Simulation summary

RPBE gives fluorine diffusion along the (11-21)[1-100] symmetric tilt grain boundary in hexagonal close-packed ruthenium (remark: the same calculation in r2SCAN missed its lab check) an activation energy for migration of the F–vacancy pair on Ru sites along [1-100] of 1.79 eV, an activation energy for migration of the F–vacancy pair on Ru sites along [11-2-6] of 1.91 eV, an Em of interstitial F along [1-100] of 0.73 eV and an Em of interstitial F along [11-2-6] of 0.73 eV.